DFT results

Calculations on lithium aluminum telluride (space group Pna2_1, orthorhombic) with DFT-HSE06 yield a net magnetization of 0.00 Bohr magnetons per atom.